Simulation summary

Task: estimate the r²SCAN result for the (100) surface of half-Heusler ScPdBi [F-43m] (remark: may be polar).
Answer: specific surface energy 1.19 J/m^2

Q: What does r2SCAN+rVV10 give for RhSbS [P213]?
A: The density is 7.71 g/cm3, the E_hull (compound itself excluded from the hull) is -135 meV/atom and the atomisation energy per atom is 4.59 eV/atom.
Measurements on it find a density of 7.79 g/cm³ (pyrite type, 298 K, ordered, X-ray density).

Task: estimate the r²SCAN result for YTaN2 [Pnma].
Answer: theoretical E_gap 0.00 eV

Q: What does r²SCAN give for Ti3TaN2 [Cmcm]?
A: The formation energy per atom is -1.33 eV/atom.